DFT results

filled skutterudite BaIr4As12, (110)-oriented surface / r2SCAN+rVV10 / surface energy 1.07 J/m²
B2 Co2 U1 in I4/mmm, #139 / r2SCAN / shear modulus 123 GPa / Young's modulus 289 GPa
Al3 Ge2 K4 Li1 Na2 O12 in P1, #1 / r2SCAN / volume 14.1 Å³ per atom
Pd1 Si9 in R-3m, #166, spin-restricted / r2SCAN / density 3.03 g/cm³ / cohesive energy 4.67 eV/atom / states at Fermi level 0.143 per eV per atom
Ba3Ti2O7 in I4/mmm / r2SCAN+U / density 6.00 g/cm³ / energy above competing phases 0 meV/atom
Ba3Ge2Se2 in Amm2, neutral Se vacancy / r2SCAN+rVV10 / change of the net moment by a vacancy 1.96 μB
B6 Ti2 W1 in P6/mmm, #191 / r2SCAN / volume 8.5 Å³ per atom
Ga3 Mo2 O12 Y3 in Ia-3d, #230, neutral V_{Ga} / r2SCAN / change of the net moment by a vacancy 1 μB
Ge1 Lu7 Nb7 O32 W1 in P2, #3 / a fit to the RPA's screening (on r2SCAN's bands) / inverse range of the screening 1.43 Å⁻¹
delafossite CuScO2 in R-3m, #166, (01-12)-oriented surface / r2SCAN / surface energy 0.86 J/m²
Al1 F1 Mg1 O5 Sc2 in R3m, #160 / HSE06+D3 / net moment 0.00 μB per atom
Ag4 Hf3 S8 in P4332, #212 / HSE06 / calculated least direct gap 2.18 eV
Na1 Ta1 Te2 in P21/m, #11, (10-2)-oriented surface / r2SCAN+rVV10 / surface energy 0.47 J/m²
Ca1 Ge2 Li4 Mg2 N6 in P-1, #2 / r2SCAN / volume 11.2 Å³ per atom
TiAl3-type NbGa3 / r2SCAN / density 8.00 g/cm³ / energy above competing phases -21 meV/atom / cohesive energy 4.09 eV/atom / states at Fermi level 0.15 per eV per atom
Ni5AlP in P4/mmm, (101) surface, no spin / r2SCAN / work function 4.35 eV